DD-PBE0 on HSE06 geometries gives a S–C defect pair (SO–CO) in m-HfO2 (charge +1, spin 1/2, on the O site with 3 Hf at a mean 2.08 Å and the O site with 3 Hf at a mean 2.08 Å, about C1 symmetry, nucleus: Hf with 6 O at 2.04 to 2.23 Å and 1 C at 2.37 Å, 2.37 Å from the atom with the most spin) (remark: the isotropic part lacks core polarization) an A_iso(¹⁷⁷Hf) of 65.2 MHz and a ¹⁷⁷Hf dipolar HFC A_dip (A∥ = A_iso + 2A_dip) of 7.61 MHz.